First-principles data

SevenNet-0 (machine-learned potential) predicts that CaAu3Ni2 (No. 191) has a shear modulus (Hill average) of 42.66 GPa, a Young's modulus (Hill average) of 115.5 GPa, an elastic constant C11 of 181.9 GPa, an elastic constant C12 of 96.10 GPa, an elastic constant C13 of 99.50 GPa and an elastic constant C33 of 242.2 GPa. Experiment gives CdTe (F-43m) a shear modulus of 14.2 GPa and a Young's modulus of 38 GPa (polycrystal, 298 K). r²SCAN+rVV10 gives wurtzite cadmium(II) telluride a shear modulus (Hill average) of 13.17 GPa, a Young's modulus (Hill average) of 35.78 GPa, an elastic constant C11 of 60.48 GPa, an elastic constant C12 of 35.47 GPa and an elastic constant C13 of 28.84 GPa. PET-OMAD-S (machine-learned potential) predicts that Be2GeSiAs4 (P1) has a shear modulus (Hill average) of 47.56 GPa, a Young's modulus (Hill average) of 117.0 GPa, a highest zone-centre vibration of the computed cell of 578.7 cm⁻¹, an energy relative to the I-4 order of 25.53 meV/atom, a Poisson's ratio (Hill average) of 0.230 and a longitudinal speed of sound in a polycrystal of 5.479 km/s. SevenNet-0 (machine-learned potential) predicts that MnAg2 (C2/m) has a shear modulus (Hill average) of 20.29 GPa, a Young's modulus (Hill average) of 56.80 GPa, a Poisson's ratio (Hill average) of 0.400, a longitudinal speed of sound in a polycrystal of 3.710 km/s, a transverse speed of sound in a polycrystal of 1.517 km/s and an elastic Debye temperature of 198.8 K. EAM (force field) gives AuAg (No. 141) (optimized from an orthorhombic Fddd starting geometry) a shear modulus (Hill average) of 34.01 GPa, a Young's modulus (Hill average) of 94.34 GPa, an elastic constant C11 of 159.8 GPa, an elastic constant C12 of 123.8 GPa, an elastic constant C13 of 129.3 GPa and an elastic constant C33 of 171.2 GPa. r²SCAN+D3(BJ) gives C12H8N2O4 (No. 2) a shear modulus (Hill average) of 14.52 GPa, a Young's modulus (Hill average) of 37.20 GPa and a Poisson's ratio (Hill average) of 0.281. SevenNet-l3i5 (machine-learned potential) gives ordered CuAl0.5In0.5O2 (No. 166) (constrained to the Cu2InGaO4 lattice) a shear modulus (Hill average) of 42.41 GPa, a Young's modulus (Hill average) of 114.3 GPa, an elastic constant C11 of 152.1 GPa, an elastic constant C12 of 83.36 GPa, an elastic constant C13 of 88.95 GPa and an elastic constant C33 of 389.7 GPa. SG4 predicts that ZnIn2PbAs4 (No. 121) has a shear modulus (Hill average) of 24.78 GPa, a Young's modulus (Hill average) of 64.73 GPa, an elastic constant C11 of 76.06 GPa, an elastic constant C12 of 45.33 GPa, an elastic constant C13 of 44.87 GPa and an elastic constant C33 of 78.82 GPa. SevenNet-0 (machine-learned potential) gives SrCd2F6 (C2/m) a shear modulus (Hill average) of 14.68 GPa, a Young's modulus (Hill average) of 39.33 GPa, a Poisson's ratio (Hill average) of 0.340, a longitudinal speed of sound in a polycrystal of 3.728 km/s, a transverse speed of sound in a polycrystal of 1.838 km/s and an elastic Debye temperature of 234.0 K. DFT (PBEsol) gives ordered Mg0.75Cd0.25O (No. 65) a shear modulus (Hill average) of 91.15 GPa, a Young's modulus (Hill average) of 228.0 GPa, a highest zone-centre vibration of the computed cell of 563.7 cm⁻¹, a Poisson's ratio (Hill average) of 0.251, a longitudinal speed of sound in a polycrystal of 7.404 km/s and a transverse speed of sound in a polycrystal of 4.272 km/s. DFT (PBEsol) predicts that ordered NaBa0.5Sr0.25Ca0.25Bi (No. 12) has a shear modulus (Hill average) of 18.41 GPa, a Young's modulus (Hill average) of 44.95 GPa, a Poisson's ratio (Hill average) of 0.221, a longitudinal speed of sound in a polycrystal of 3.033 km/s, a transverse speed of sound in a polycrystal of 1.815 km/s and an elastic Debye temperature of 186.5 K. N12 predicts that RbGeBi (No. 186) has a shear modulus (Hill average) of 11.67 GPa, a Young's modulus (Hill average) of 29.61 GPa, an elastic constant C11 of 40.15 GPa, an elastic constant C12 of 18.59 GPa, an elastic constant C13 of 10.52 GPa and an elastic constant C33 of 34.71 GPa. SevenNet-0 (machine-learned potential) predicts that AgCd2AlS4 (No. 39) has a shear modulus (Hill average) of 15.86 GPa, a Young's modulus (Hill average) of 43.27 GPa, a highest zone-centre vibration of the computed cell of 429.3 cm⁻¹, an energy relative to the I-42m order of 38.84 meV/atom, a Poisson's ratio (Hill average) of 0.364 and a longitudinal speed of sound in a polycrystal of 4.194 km/s. SG4 predicts that Ga3Al3As2Sb4 (No. 156) has a shear modulus (Hill average) of 28.81 GPa, a Young's modulus (Hill average) of 74.02 GPa, an elastic constant C11 of 97.03 GPa, an elastic constant C12 of 40.61 GPa, an elastic constant C13 of 29.51 GPa and an elastic constant C33 of 122.7 GPa. SevenNet-l3i5 (machine-learned potential) gives Al2Cr2C3 (No. 12) a shear modulus (Hill average) of 63.29 GPa, a Young's modulus (Hill average) of 165.4 GPa, a Poisson's ratio (Hill average) of 0.307, a longitudinal speed of sound in a polycrystal of 7.112 km/s, a transverse speed of sound in a polycrystal of 3.752 km/s and an elastic Debye temperature of 575.2 K. PET-OMat-S (machine-learned potential) predicts that Pt8GaGe2 (No. 71) has a shear modulus (Hill average) of 42.69 GPa, a Young's modulus (Hill average) of 119.0 GPa, a Poisson's ratio (Hill average) of 0.393, a longitudinal speed of sound in a polycrystal of 3.790 km/s, a transverse speed of sound in a polycrystal of 1.589 km/s and an elastic Debye temperature of 213.0 K.